α-cristobalite SiO2(101) with 4.9 single silanols per nm², reaction O-Mn(EtCp)* + H2 → O-MnH* + EtCpH (co-reactant's ligand exchange; following O-H* + Mn(EtCp)2 → O-Mn(EtCp)* + EtCpH; the grafted Mn is bonded to one O and one OH of the surface), 1.63 nm² cell by r²SCAN+rVV10 → zero-point energy correction to the activation energy from the adsorbed state -0.02 eV, difference in zero-point energy between the transition state and the separated reactants 0.05 eV, change in the pre-reaction adsorption energy on including ZPE 0.07 eV, ZPE contribution to the overall reaction energy, with reactants and products both at infinite separation 0.15 eV